* uncovered (111) face of iridium, surface Ir atom (bonded to H and 9 Ir, and to Si of the adsorbate; 0.2 Å above the adsorbate-free surface's top heavy atom) beside reacted SiH(NMe2)3 (split into C6H18N3Si (on Ir) and H (on Ir)), surface concentration Γ = 0.98 nm⁻²: PBEsol ΔSCF on r²SCAN+rVV10 geometries (remark: its lab check passed, but had no case like this; other products may be lower) core-level Ir 4f7/2 binding energy (from the Fermi level, calibrated to one measured line) 60.52 eV, core-level Ir 4f7/2 binding-energy shift (relative to the substrate's own line) -0.29 eV
* gas-phase dissociation OsCp2 → OsCp + Cp: PBE0-D3(BJ)//ωB97X-D3(BJ) (remark: not checked against measurements; a structure keeps a stray imaginary mode) bond dissociation energy at 0 K 6.66 eV